First-principles data

Q: What does r2SCAN give for Rb substituting for Ba in BaCaO2 in Pnma (1 in 8)?
A: The substitution energy is 4.1 eV.

Task: estimate the r2SCAN+SOC result for a neutral ruthenium vacancy (14-fold site) in Al₃Cu₂Ir₂Ru₃ in P1̄, #2 (30 atoms per supercell, pure elements as reference) (remark: doubtful: it includes the strain energy of another functional's geometry).
Answer: defect formation energy 1.1 eV

Q: What does SevenNet-l3i5 (machine-learned potential) give for a sodium atom occupying a calcium lattice site (site 1 of 2) in Al₃Ca₂Si₄ in P2₁, #4 (on 1 of 8 sublattice sites)?
A: The substitution energy is 1.2 eV.

Q: What does SG4 give for a neutral titanium-on-silicon antisite (next to 4 Mo, 2 Si and 4 Ti) in Mo₄Ti₂Si₅ in C2/c, #15 (calculated in a cell of 44 atoms)?
A: The density of states within about 0.4 eV of the Fermi level is 0.641 states/eV per atom.